Simulation summary

r²SCAN+rVV10 run on monoclinic barium gold phosphide (Ba5AuP) (space group P2_1/m, #11) finished: density of states at the Fermi level = 0.41 per eV per atom
DFT-r2SCAN run on Sc4RuPd3 (space group P4/mmm) finished: density of states at the Fermi level = 0.46 per eV per atom